{"formula": "gallium(III) antimonide (GaSb)", "case": "F incorporated on the Sb sublattice, uncharged defect, fluorine relaxed away from the ideal site, effectively an interstitial with an adjacent vacancy", "xc": "PBEsol (partly with r2SCAN force constants) + T-matrix", "remark": "not checked against measurements; from a small supercell, whose images affect the defect strongly; the host's gap nearly or wholly closes in this functional; sensitive to a small gap between the defect's levels", "lowest resonant phonon-scattering frequency (sharp or broad, from the scattering phase shifts) [THz]": 1.1}
{"formula": "a-In-Ga-O (cation ratio In:Ga = 2:1)", "case": "O atom (bonded to 2 In and 1 Ga; 2.48 Å from the defect) at interstitial H (charge -1; as a hydroxyl; nearest metals In at 2.4 Å, In at 2.5 Å, In at 2.5 Å, In at 2.9 Å and Ga at 3.2 Å)", "xc": "LAK on r2SCAN geometries", "remark": "such values missed their lab check; a learned potential made the glass; it may ionize in a larger cell; metals trap two of the electrons, and in HSE06 such forms are almost never as stable as charge +1; includes a lasting rearrangement of the glass", "quadrupole coupling C_Q of ¹⁷O [MHz]": 5.37}
{"formula": "gas-phase dissociative electron attachment e⁻ + Hf(SiH3)(NMe2)3 → Hf(SiH3)(NMe2)2 + NMe2⁻", "xc": "B2GP-PLYP-D3(BJ)//ωB97X-D3(BJ)", "remark": "not checked against measurements", "thermochemical threshold energy at 0 K [eV]": 4.05}
{"formula": "the gas-phase abstraction MoH2(EtCp)2 + NH2 → MoH(EtCp)2 + NH3", "xc": "PBE0-D3(BJ)//ωB97X-D3(BJ)", "remark": "the same calculation in ωB97M-V missed its lab check on transition metals' reaction enthalpies", "reaction enthalpy at 298 K [kJ/mol]": -164.1}
{"formula": "the Σ3 (111)[1-10] symmetric tilt grain boundary in fcc Au", "case": "pulled along its normal at 0 K with the lateral lattice held, 12-site bicrystal 2.9 Å across at its narrowest with boundaries 14 Å apart, 450 eV cutoff, strain counted from the clean bicrystal's length, tension positive", "xc": "DFT (PBEsol)", "remark": "not fully relaxed", "normal stress (at 18% strain) [GPa]": 9.6, "normal stress (at 21% strain) [GPa]": 9.2}
{"formula": "a-Ga-Zn-O (cation ratio Ga:Zn = 1:5)", "case": "Zn atom (bonded to 4 O; 2.90 Å from the defect) at interstitial H (charge +1; as a hydroxyl; nearest metals Zn at 2.4 Å, Zn at 2.4 Å, Zn at 2.5 Å, Zn at 2.6 Å and Zn at 2.8 Å)", "xc": "DFT (r2SCAN)", "remark": "not checked against measurements; a learned potential made the glass; includes a lasting rearrangement of the glass; without the cell's charged background, about 0.2 eV higher per unit of positive charge; with the core hole its sign may differ", "initial-state Zn 1s binding-energy shift (relative to its element's mean in the defect-free film) [eV]": -0.12, "initial-state Zn 1s binding-energy shift (relative to the same atom without the defect) [eV]": -0.02}
{"formula": "monoclinic hafnium(IV) oxide", "sg": "P2_1/c", "case": "Lu–Cu defect pair (Lu_Hf–Cu_i), charge -1, spin 1/2, about C1 symmetry, nucleus: Hf with 7 O at 2.07 to 2.28 Å and 1 Cu at 2.69 Å, 2.69 Å from the atom with the most spin", "xc": "hybrid DFT (HSE06)", "remark": "hardly checked against measurements for such a metal; this charge is never the stable one; the orbital term is left out, and may be large; the isotropic part lacks core polarization", "isotropic ¹⁷⁷Hf hyperfine coupling a [MHz]": -2.89, "axial ¹⁷⁷Hf hyperfine coupling b (A∥ = a + 2b) [MHz]": 3.52}
{"formula": "InGaZnO4 in a low-density amorphous state at 5.53 g/cm³", "case": "O atom (bonded to 1 In and 2 Ga; 3.21 Å from the defect) at interstitial H (charge +1; as a hydroxyl; nearest metals In at 2.7 Å, In at 2.8 Å, In at 3.0 Å, Ga at 3.2 Å and Ga at 3.3 Å)", "xc": "HSE06 on r2SCAN geometries", "remark": "such values missed their lab check; a learned potential made the glass; includes a lasting rearrangement of the glass", "quadrupole coupling C_Q of ¹⁷O [MHz]": 5.36}
{"formula": "Ir_2 on clean InP(110)", "case": "putative ground state, reactive adsorption included", "xc": "DFT (PBEsol)", "remark": "the same calculation in r2SCAN+rVV10 missed its lab check; an atom lies within the surface; it reacts with the surface, and a lower structure may well be missing", "binding energy per atom against isolated adatoms (positive if bound) [eV]": 0.42}
{"formula": "initially bare MgO(100) surface with O replaced by 2 Cl (0.7 per nm²)", "case": "recoil ejection of Cl from the surface, momentum imparted along the outward normal to the topmost atom, Cl, held to the surface by 2 Cl-Mg bonds, 1.41 nm² surface cell at 0 K", "xc": "r2SCAN molecular dynamics", "remark": "not checked against measurements", "outward kinetic energy left to the Cl once it has escaped (estimated after a recoil of 7.831 eV) [eV]": 2.57}
{"formula": "amorphous In-Ga oxide (In:Ga = 1:5)", "case": "H atom (neighbours Ga at 1.52 Å (which has 3 O); nearest O at 2.38 and 2.65 Å; H at 2.13 Å) at an O vacancy holding two H (charge 0; as two H on metals; the missing O was bonded to 3 Ga; nearest metals Ga at 1.9 Å, Ga at 1.9 Å, Ga at 2.1 Å, Ga at 3.1 Å and Ga at 3.6 Å)", "xc": "HSE06 on r2SCAN geometries", "remark": "such values missed their lab check, which had only other elements; a learned potential made the glass", "quadrupole coupling C_Q of ²H [MHz]": 0.088, "field-gradient asymmetry η": 0.11}
{"formula": "wolfram (W)", "sg": "Im-3m", "case": "Ge randomly substituted for W, c = 3.0/100 per lattice site", "xc": "LDA on PBEsol geometries", "density of states at the Fermi level [states/(eV atom)]": 0.45}